Compound & Space group & Case & Method & Result \\
\hline
Ga2Mg2BaN4 & Cm & - & HSE06 & static permittivity 15.9 \\
In2MoZr2Ca & P4/mmm & spin-orbit: if heavy & anisotropic Eliashberg theory in r2SCAN & superconducting temperature by anisotropic Eliashberg theory in r2SCAN, with any correction for spin-orbit coupling 1.6 K \\
PtAg2O3 & Cm & temperature: 900, bands: hse06, carriers: electrons, doping: 19 & strained cells' stresses (r2SCAN) & longitudinal modulus, as AMSET was given it 163 GPa \\
Ta2O3F3 & I213 & - & PBEsol & bulk modulus 133 GPa \\